{"compound": "SiO2(101) surface (α-cristobalite) bearing 4.9 OH/nm² as single silanols", "system": "reaction O-Co(C5H5)* + NH3 → O-Co(NH2)* + CpH (co-reactant's ligand exchange; following O-H* + CoCp2 → O-Co(C5H5)* + CpH; the grafted Co is bonded to one O and one OH of the surface), 1.63 nm² cell", "method": "HSE06-D3(BJ)//r2SCAN+rVV10", "remark": "not checked against measurements; the reference surface isn't in its lowest form", "desorption energy of the gaseous product [eV]": 0.56}